compound & symmetry & theory & remark & result \\
\hline
ZnGa4P4S & Imm2, no. 44 & r²SCAN+rVV10 & - & mean atomic volume 20 Å³/atom \\
GeSi3 & R3m & GGA-PBEsol & - & PBEsol high-frequency refractive index n∞ 3.75; energy of the lowest phonon connecting the band edges 10.5 meV \\
SnNb2WO8 & Amm2 & r²SCAN & - & ΔEf -2.3 eV atom⁻¹ \\
NiAs-type BeTe & P6_3/mmc, no. 194 & r²SCAN & - & magnetic moment 0.0 μ_B/atom \\
Ga7BN8(021) surface & Cm, no. 8 & r²SCAN & - & surface energy per unit area 1.6 J/m² \\
FeNi2 & Immm & GGA-PBEsol & - & phonon-limited electrical resistivity at 300 K in the lowest-resistivity direction 2.09 uOhm cm; average phonon-limited current spin polarization 89 %; unsigned mean current spin polarisation with phonon scattering alone 89 %; highest spin polarisation of the phonon-limited conductivity along any direction 95 % \\
Pt3Cu2Al2 & I4/mmm, no. 139 & GGA-PBEsol & - & mean atomic volume 14 Å³/atom \\
CaDy3CrMn3B16 & Pm & r²SCAN & 4f moments left out & magnetic moment 0.0 μ_B/atom \\
Pb2FeRuO6(02-21) surface & R3, no. 146 & r²SCAN & - & surface energy per unit area 0.8 J/m² \\
Cu2Al2Te3Se & C2, no. 5 & r²SCAN+rVV10 & - & largest principal value of the r2SCAN BTE lattice thermal conductivity tensor at 300 K 8.72 W/(m·K) \\
Os8Al4Ge3Si6 & Cc, no. 9 & r²SCAN & - & bulk modulus 218 GPa \\
LuFeCoSi2 & I-4m2, no. 119 & r²SCAN & - & phonon-limited electrical resistivity at 300 K in the lowest-resistivity direction 8.43 uOhm cm; resistivity anisotropy ρ_max/ρ_min 1.91; phonon contribution to the resistivity at 77 K (Ziman formula, r2SCAN meta-GGA) 1.57 uOhm cm; phonon-limited (1/ρ)(dρ/dT) at T = 300 K from r2SCAN 0.391 % per K; τ_Drude (300 K, r2SCAN) 20.1 fs; r2SCAN plasma frequency 4.44 eV \\
CuZnO2 & P-4m2, no. 115 & r²SCAN+U & the magnetic order is undecided & magnetic moment 0.2 μ_B/atom \\
LiInSn2P4 & I-4 & r²SCAN & - & volumetric mass density 4.10 g cm⁻³; cohesive energy 3.29 eV atom⁻¹ \\
Ca2HgAsP & Cmc2_1, no. 36 & r²SCAN & - & magnetic moment 0.0 μ_B/atom \\
Re2OsC & P6_3/mmc, no. 194 & GGA-PBEsol & - & ΔEf 0.1 eV atom⁻¹ \\